Calculated properties

FeAl(BO₃)₂ [No. 155] | r2SCAN+U (remark: without scattering by spins) | a-axis lattice thermal conductivity κ_lat at 300 K (r2SCAN+U, phonon BTE): 16.37 W/mK | κ_lat,b (300 K, BTE, r²SCAN+U): 16.37 W/mK | c-axis lattice thermal conductivity at 300 K from the Boltzmann transport equation with r2SCAN+U: 15.69 W/mK | largest eigenvalue of κ_lat (r2SCAN+U, phonon BTE, T = 300 K): 16.37 W/mK | average κL at 300 K without isotope scattering (r2SCAN+U, phonon BTE): 16.32 W/mK
T′-lanthanum copper oxide | r2SCAN+U (remark: without scattering by spins) | a-axis lattice thermal conductivity κ_lat at 300 K (r2SCAN+U, phonon BTE): 8.42 W/mK | κ_lat,b (300 K, BTE, r²SCAN+U): 8.42 W/mK | c-axis lattice thermal conductivity at 300 K from the Boltzmann transport equation with r2SCAN+U: 4.36 W/mK | largest eigenvalue of κ_lat (r2SCAN+U, phonon BTE, T = 300 K): 8.42 W/mK | average κL at 300 K without isotope scattering (r2SCAN+U, phonon BTE): 7.09 W/mK
NiTaO₄ [No. 109] | r2SCAN+U (remark: without scattering by spins) | a-axis lattice thermal conductivity κ_lat at 300 K (r2SCAN+U, phonon BTE): 7.71 W/mK | κ_lat,b (300 K, BTE, r²SCAN+U): 7.71 W/mK | c-axis lattice thermal conductivity at 300 K from the Boltzmann transport equation with r2SCAN+U: 10.03 W/mK | largest eigenvalue of κ_lat (r2SCAN+U, phonon BTE, T = 300 K): 10.03 W/mK | average κL at 300 K without isotope scattering (r2SCAN+U, phonon BTE): 8.51 W/mK
WMo₂O₆ [No. 136] | r2SCAN+U (remark: without scattering by spins) | a-axis lattice thermal conductivity κ_lat at 300 K (r2SCAN+U, phonon BTE): 26.79 W/mK | κ_lat,b (300 K, BTE, r²SCAN+U): 26.79 W/mK | c-axis lattice thermal conductivity at 300 K from the Boltzmann transport equation with r2SCAN+U: 24.01 W/mK | largest eigenvalue of κ_lat (r2SCAN+U, phonon BTE, T = 300 K): 26.79 W/mK | average κL at 300 K without isotope scattering (r2SCAN+U, phonon BTE): 26.63 W/mK
WSi2O6 [C2/c] | r2SCAN+U (remark: without scattering by spins) | a-axis lattice thermal conductivity κ_lat at 300 K (r2SCAN+U, phonon BTE): 5.46 W/mK | κ_lat,b (300 K, BTE, r²SCAN+U): 4.04 W/mK | c-axis lattice thermal conductivity at 300 K from the Boltzmann transport equation with r2SCAN+U: 7.79 W/mK | largest eigenvalue of κ_lat (r2SCAN+U, phonon BTE, T = 300 K): 7.79 W/mK | average κL at 300 K without isotope scattering (r2SCAN+U, phonon BTE): 5.68 W/mK
Na₄NpO₅ [No. 87] | r2SCAN+U (remark: without scattering by spins) | a-axis lattice thermal conductivity κ_lat at 300 K (r2SCAN+U, phonon BTE): 5.41 W/mK | κ_lat,b (300 K, BTE, r²SCAN+U): 5.41 W/mK | c-axis lattice thermal conductivity at 300 K from the Boltzmann transport equation with r2SCAN+U: 8.09 W/mK | largest eigenvalue of κ_lat (r2SCAN+U, phonon BTE, T = 300 K): 8.09 W/mK | average κL at 300 K without isotope scattering (r2SCAN+U, phonon BTE): 6.31 W/mK
Pt₂TiO₆ [No. 60] | r2SCAN+U | a-axis lattice thermal conductivity κ_lat at 300 K (r2SCAN+U, phonon BTE): 15.11 W/mK | κ_lat,b (300 K, BTE, r²SCAN+U): 24.64 W/mK | c-axis lattice thermal conductivity at 300 K from the Boltzmann transport equation with r2SCAN+U: 30.82 W/mK | largest eigenvalue of κ_lat (r2SCAN+U, phonon BTE, T = 300 K): 30.82 W/mK | mean free path at which the normalized cumulative κph reaches 0.5 at 300 K in r²SCAN+U BTE calculations: 123.6 nm | average κL at 300 K without isotope scattering (r2SCAN+U, phonon BTE): 23.83 W/mK
NiB₄O₇ [No. 40] | r2SCAN+U (remark: without scattering by spins) | a-axis lattice thermal conductivity κ_lat at 300 K (r2SCAN+U, phonon BTE): 17.34 W/mK | κ_lat,b (300 K, BTE, r²SCAN+U): 21.62 W/mK | c-axis lattice thermal conductivity at 300 K from the Boltzmann transport equation with r2SCAN+U: 24.22 W/mK | largest eigenvalue of κ_lat (r2SCAN+U, phonon BTE, T = 300 K): 24.22 W/mK | average κL at 300 K without isotope scattering (r2SCAN+U, phonon BTE): 21.54 W/mK
GdTiO3 [Pnma] | r2SCAN+U (remark: without scattering by spins) | a-axis lattice thermal conductivity κ_lat at 300 K (r2SCAN+U, phonon BTE): 6.80 W/mK | κ_lat,b (300 K, BTE, r²SCAN+U): 6.32 W/mK | c-axis lattice thermal conductivity at 300 K from the Boltzmann transport equation with r2SCAN+U: 6.44 W/mK | largest eigenvalue of κ_lat (r2SCAN+U, phonon BTE, T = 300 K): 6.80 W/mK | average κL at 300 K without isotope scattering (r2SCAN+U, phonon BTE): 6.58 W/mK
manganese(II) aluminate [No. 91] | r2SCAN+U (remark: without scattering by spins) | a-axis lattice thermal conductivity κ_lat at 300 K (r2SCAN+U, phonon BTE): 16.65 W/mK | κ_lat,b (300 K, BTE, r²SCAN+U): 16.65 W/mK | c-axis lattice thermal conductivity at 300 K from the Boltzmann transport equation with r2SCAN+U: 18.08 W/mK | largest eigenvalue of κ_lat (r2SCAN+U, phonon BTE, T = 300 K): 18.08 W/mK | average κL at 300 K without isotope scattering (r2SCAN+U, phonon BTE): 17.14 W/mK
MgNiMnF₆ [No. 33] | r2SCAN+U (remark: without scattering by spins) | a-axis lattice thermal conductivity κ_lat at 300 K (r2SCAN+U, phonon BTE): 5.73 W/mK | κ_lat,b (300 K, BTE, r²SCAN+U): 5.37 W/mK | c-axis lattice thermal conductivity at 300 K from the Boltzmann transport equation with r2SCAN+U: 4.14 W/mK | largest eigenvalue of κ_lat (r2SCAN+U, phonon BTE, T = 300 K): 5.73 W/mK | average κL at 300 K without isotope scattering (r2SCAN+U, phonon BTE): 5.12 W/mK
Cu₂Ta₃NbO₁₁ [No. 4] | r2SCAN+U | a-axis lattice thermal conductivity κ_lat at 300 K (r2SCAN+U, phonon BTE): 1.78 W/mK | κ_lat,b (300 K, BTE, r²SCAN+U): 2.18 W/mK | c-axis lattice thermal conductivity at 300 K from the Boltzmann transport equation with r2SCAN+U: 1.69 W/mK | largest eigenvalue of κ_lat (r2SCAN+U, phonon BTE, T = 300 K): 2.18 W/mK | mean free path at which the normalized cumulative κph reaches 0.5 at 300 K in r²SCAN+U BTE calculations: 10.3 nm | average κL at 300 K without isotope scattering (r2SCAN+U, phonon BTE): 1.87 W/mK
LiCo₄GaO₈ [No. 166] | r2SCAN+U | a-axis lattice thermal conductivity κ_lat at 300 K (r2SCAN+U, phonon BTE): 59.92 W/mK | κ_lat,b (300 K, BTE, r²SCAN+U): 59.92 W/mK | c-axis lattice thermal conductivity at 300 K from the Boltzmann transport equation with r2SCAN+U: 60.43 W/mK | largest eigenvalue of κ_lat (r2SCAN+U, phonon BTE, T = 300 K): 60.43 W/mK | mean free path at which the normalized cumulative κph reaches 0.5 at 300 K in r²SCAN+U BTE calculations: 249.4 nm | average κL at 300 K without isotope scattering (r2SCAN+U, phonon BTE): 60.89 W/mK
Cu3O2(BO3) [P21/c] | r2SCAN+U (remark: without scattering by spins) | a-axis lattice thermal conductivity κ_lat at 300 K (r2SCAN+U, phonon BTE): 4.15 W/mK | κ_lat,b (300 K, BTE, r²SCAN+U): 5.05 W/mK | c-axis lattice thermal conductivity at 300 K from the Boltzmann transport equation with r2SCAN+U: 5.40 W/mK | largest eigenvalue of κ_lat (r2SCAN+U, phonon BTE, T = 300 K): 5.95 W/mK | average κL at 300 K without isotope scattering (r2SCAN+U, phonon BTE): 4.94 W/mK
Ag3Cu8AuO6 [C2/m] | r2SCAN+U | a-axis lattice thermal conductivity κ_lat at 300 K (r2SCAN+U, phonon BTE): 1.34 W/mK | κ_lat,b (300 K, BTE, r²SCAN+U): 1.15 W/mK | c-axis lattice thermal conductivity at 300 K from the Boltzmann transport equation with r2SCAN+U: 0.94 W/mK | largest eigenvalue of κ_lat (r2SCAN+U, phonon BTE, T = 300 K): 1.35 W/mK | mean free path at which the normalized cumulative κph reaches 0.5 at 300 K in r²SCAN+U BTE calculations: 2.4 nm | average κL at 300 K without isotope scattering (r2SCAN+U, phonon BTE): 1.15 W/mK
triclinic perovskite bismuth nickel oxide | r2SCAN+U (remark: without scattering by spins) | a-axis lattice thermal conductivity κ_lat at 300 K (r2SCAN+U, phonon BTE): 3.51 W/mK | κ_lat,b (300 K, BTE, r²SCAN+U): 2.98 W/mK | c-axis lattice thermal conductivity at 300 K from the Boltzmann transport equation with r2SCAN+U: 3.04 W/mK | largest eigenvalue of κ_lat (r2SCAN+U, phonon BTE, T = 300 K): 3.86 W/mK | average κL at 300 K without isotope scattering (r2SCAN+U, phonon BTE): 3.19 W/mK
MgNiO₂ [No. 129] | r2SCAN+U (remark: without scattering by spins) | a-axis lattice thermal conductivity κ_lat at 300 K (r2SCAN+U, phonon BTE): 35.33 W/mK | κ_lat,b (300 K, BTE, r²SCAN+U): 35.33 W/mK | c-axis lattice thermal conductivity at 300 K from the Boltzmann transport equation with r2SCAN+U: 22.82 W/mK | largest eigenvalue of κ_lat (r2SCAN+U, phonon BTE, T = 300 K): 35.33 W/mK | average κL at 300 K without isotope scattering (r2SCAN+U, phonon BTE): 32.58 W/mK
TaVO₄ [No. 109] | r2SCAN+U (remark: without scattering by spins) | a-axis lattice thermal conductivity κ_lat at 300 K (r2SCAN+U, phonon BTE): 11.53 W/mK | κ_lat,b (300 K, BTE, r²SCAN+U): 11.53 W/mK | c-axis lattice thermal conductivity at 300 K from the Boltzmann transport equation with r2SCAN+U: 10.98 W/mK | largest eigenvalue of κ_lat (r2SCAN+U, phonon BTE, T = 300 K): 11.53 W/mK | average κL at 300 K without isotope scattering (r2SCAN+U, phonon BTE): 11.35 W/mK
MoOF3 [Cm] | r2SCAN+U+rVV10 (remark: without scattering by spins) | a-axis lattice thermal conductivity κ_lat at 300 K (r2SCAN+U, phonon BTE): 5.89 W/mK | κ_lat,b (300 K, BTE, r²SCAN+U): 1.34 W/mK | c-axis lattice thermal conductivity at 300 K from the Boltzmann transport equation with r2SCAN+U: 6.25 W/mK | average κL at 300 K without isotope scattering (r2SCAN+U, phonon BTE): 4.53 W/mK | largest eigenvalue of κ_lat (r2SCAN+U, phonon BTE, T = 300 K): 6.29 W/mK
PtVO₄ [No. 113] | r2SCAN+U (remark: without scattering by spins) | a-axis lattice thermal conductivity κ_lat at 300 K (r2SCAN+U, phonon BTE): 24.64 W/mK | κ_lat,b (300 K, BTE, r²SCAN+U): 24.64 W/mK | c-axis lattice thermal conductivity at 300 K from the Boltzmann transport equation with r2SCAN+U: 33.33 W/mK | largest eigenvalue of κ_lat (r2SCAN+U, phonon BTE, T = 300 K): 33.33 W/mK | average κL at 300 K without isotope scattering (r2SCAN+U, phonon BTE): 27.68 W/mK
chromium(III) tantalate [No. 13] | r2SCAN+U (remark: without scattering by spins) | a-axis lattice thermal conductivity κ_lat at 300 K (r2SCAN+U, phonon BTE): 15.45 W/mK | κ_lat,b (300 K, BTE, r²SCAN+U): 11.82 W/mK | c-axis lattice thermal conductivity at 300 K from the Boltzmann transport equation with r2SCAN+U: 19.35 W/mK | largest eigenvalue of κ_lat (r2SCAN+U, phonon BTE, T = 300 K): 19.36 W/mK | average κL at 300 K without isotope scattering (r2SCAN+U, phonon BTE): 15.57 W/mK
LuCu6Ta7O22 [C2] | r2SCAN+U | a-axis lattice thermal conductivity κ_lat at 300 K (r2SCAN+U, phonon BTE): 1.92 W/mK | κ_lat,b (300 K, BTE, r²SCAN+U): 1.99 W/mK | c-axis lattice thermal conductivity at 300 K from the Boltzmann transport equation with r2SCAN+U: 2.71 W/mK | largest eigenvalue of κ_lat (r2SCAN+U, phonon BTE, T = 300 K): 2.71 W/mK | mean free path at which the normalized cumulative κph reaches 0.5 at 300 K in r²SCAN+U BTE calculations: 19.4 nm | average κL at 300 K without isotope scattering (r2SCAN+U, phonon BTE): 2.21 W/mK
LuCuO₃ [No. 62] | r2SCAN+U | a-axis lattice thermal conductivity κ_lat at 300 K (r2SCAN+U, phonon BTE): 5.01 W/mK | κ_lat,b (300 K, BTE, r²SCAN+U): 10.16 W/mK | c-axis lattice thermal conductivity at 300 K from the Boltzmann transport equation with r2SCAN+U: 6.19 W/mK | largest eigenvalue of κ_lat (r2SCAN+U, phonon BTE, T = 300 K): 10.16 W/mK | mean free path at which the normalized cumulative κph reaches 0.5 at 300 K in r²SCAN+U BTE calculations: 31.4 nm | average κL at 300 K without isotope scattering (r2SCAN+U, phonon BTE): 7.17 W/mK
Mg₃₀NiCrO₃₂ [No. 123] | r2SCAN+U (remark: without scattering by spins) | a-axis lattice thermal conductivity κ_lat at 300 K (r2SCAN+U, phonon BTE): 23.54 W/mK | κ_lat,b (300 K, BTE, r²SCAN+U): 23.54 W/mK | c-axis lattice thermal conductivity at 300 K from the Boltzmann transport equation with r2SCAN+U: 22.21 W/mK | largest eigenvalue of κ_lat (r2SCAN+U, phonon BTE, T = 300 K): 23.54 W/mK | average κL at 300 K without isotope scattering (r2SCAN+U, phonon BTE): 23.80 W/mK
KCoMn₂O₆ [No. 12] | r2SCAN+U (remark: without scattering by spins) | a-axis lattice thermal conductivity κ_lat at 300 K (r2SCAN+U, phonon BTE): 33.11 W/mK | κ_lat,b (300 K, BTE, r²SCAN+U): 31.09 W/mK | c-axis lattice thermal conductivity at 300 K from the Boltzmann transport equation with r2SCAN+U: 4.03 W/mK | largest eigenvalue of κ_lat (r2SCAN+U, phonon BTE, T = 300 K): 33.11 W/mK | average κL at 300 K without isotope scattering (r2SCAN+U, phonon BTE): 22.03 W/mK
low-temperature tetragonal La₂NiO₄ | r2SCAN+U (remark: without scattering by spins) | a-axis lattice thermal conductivity κ_lat at 300 K (r2SCAN+U, phonon BTE): 2.76 W/mK | κ_lat,b (300 K, BTE, r²SCAN+U): 2.76 W/mK | c-axis lattice thermal conductivity at 300 K from the Boltzmann transport equation with r2SCAN+U: 2.90 W/mK | largest eigenvalue of κ_lat (r2SCAN+U, phonon BTE, T = 300 K): 2.90 W/mK | average κL at 300 K without isotope scattering (r2SCAN+U, phonon BTE): 2.82 W/mK
O1-NiO2 [P-3m1] | r2SCAN+U+rVV10 | a-axis lattice thermal conductivity κ_lat at 300 K (r2SCAN+U, phonon BTE): 416.44 W/mK | κ_lat,b (300 K, BTE, r²SCAN+U): 416.44 W/mK | c-axis lattice thermal conductivity at 300 K from the Boltzmann transport equation with r2SCAN+U: 5.38 W/mK | four-phonon contribution to the total scattering rate of heat-carrying phonons at 300 K (BTE, r2SCAN+U): 2.7 % | mean free path at which the normalized cumulative κph reaches 0.5 at 300 K in r²SCAN+U BTE calculations: 199.5 nm | average κL at 300 K without isotope scattering (r2SCAN+U, phonon BTE): 340.46 W/mK
perovskite YTiO3 [Pnma] | r2SCAN+U (remark: without scattering by spins) | a-axis lattice thermal conductivity κ_lat at 300 K (r2SCAN+U, phonon BTE): 6.32 W/mK | κ_lat,b (300 K, BTE, r²SCAN+U): 5.83 W/mK | c-axis lattice thermal conductivity at 300 K from the Boltzmann transport equation with r2SCAN+U: 5.94 W/mK | largest eigenvalue of κ_lat (r2SCAN+U, phonon BTE, T = 300 K): 6.32 W/mK | average κL at 300 K without isotope scattering (r2SCAN+U, phonon BTE): 6.05 W/mK
copper sesquioxide [No. 167] | r2SCAN+U (remark: without scattering by spins) | a-axis lattice thermal conductivity κ_lat at 300 K (r2SCAN+U, phonon BTE): 30.66 W/mK | κ_lat,b (300 K, BTE, r²SCAN+U): 30.66 W/mK | c-axis lattice thermal conductivity at 300 K from the Boltzmann transport equation with r2SCAN+U: 35.28 W/mK | largest eigenvalue of κ_lat (r2SCAN+U, phonon BTE, T = 300 K): 35.28 W/mK | average κL at 300 K without isotope scattering (r2SCAN+U, phonon BTE): 32.75 W/mK
CdZn₃Ni₄Pd₂Pt₂O₁₆ [No. 25] | r2SCAN+U (remark: without scattering by spins) | a-axis lattice thermal conductivity κ_lat at 300 K (r2SCAN+U, phonon BTE): 19.62 W/mK | κ_lat,b (300 K, BTE, r²SCAN+U): 12.55 W/mK | c-axis lattice thermal conductivity at 300 K from the Boltzmann transport equation with r2SCAN+U: 12.12 W/mK | largest eigenvalue of κ_lat (r2SCAN+U, phonon BTE, T = 300 K): 19.62 W/mK | average κL at 300 K without isotope scattering (r2SCAN+U, phonon BTE): 15.08 W/mK
MgVO₂ [No. 166] | r2SCAN+U (remark: without scattering by spins) | a-axis lattice thermal conductivity κ_lat at 300 K (r2SCAN+U, phonon BTE): 33.14 W/mK | κ_lat,b (300 K, BTE, r²SCAN+U): 33.14 W/mK | c-axis lattice thermal conductivity at 300 K from the Boltzmann transport equation with r2SCAN+U: 19.76 W/mK | largest eigenvalue of κ_lat (r2SCAN+U, phonon BTE, T = 300 K): 33.14 W/mK | average κL at 300 K without isotope scattering (r2SCAN+U, phonon BTE): 29.97 W/mK
Ba₂Cu₂O₅ [No. 33] | r2SCAN+U | a-axis lattice thermal conductivity κ_lat at 300 K (r2SCAN+U, phonon BTE): 2.10 W/mK | κ_lat,b (300 K, BTE, r²SCAN+U): 2.58 W/mK | c-axis lattice thermal conductivity at 300 K from the Boltzmann transport equation with r2SCAN+U: 2.28 W/mK | largest eigenvalue of κ_lat (r2SCAN+U, phonon BTE, T = 300 K): 2.58 W/mK | mean free path at which the normalized cumulative κph reaches 0.5 at 300 K in r²SCAN+U BTE calculations: 37.3 nm | average κL at 300 K without isotope scattering (r2SCAN+U, phonon BTE): 2.34 W/mK